CsRbSbF<sub>5</sub> in Amm2 by HSE06 (remark: doubtful: it includes the strain energy of another functional's geometry) -> E<sub>mix</sub> (ref. Rb<sub>2</sub>SbF<sub>5</sub> and Cs<sub>2</sub>SbF<sub>5</sub>, both Cmcm) 3.325 meV/atom